Computed values

[DFT-r2SCAN] Ga1 Zr5 (110) surface in #65, top layer a half layer of Zr, then Zr and Zr: surface relaxation Δz of the outer Zr atoms (relative to the slab center, outward positive) = -0.25 Å
[DFT-r2SCAN] C1 N2 Na2 (20-1) surface in #12, top layer N, then Na, from the bulk band edges: conduction band minimum below the vacuum level = 0.8 eV